- gas-phase reaction SeCl(NEt2) → SeCl + NEt2: a collision-limit estimate on ωB97M-V//PBE0-D3(BJ) (remark: not checked against measurements) maximum possible log10 k∞ at 200 °C, k∞ in s⁻¹ -5.7, maximum possible log10 k∞ at 300 °C, k∞ in s⁻¹ -1.4, maximum possible log10 k∞ at 400 °C, k∞ in s⁻¹ 1.6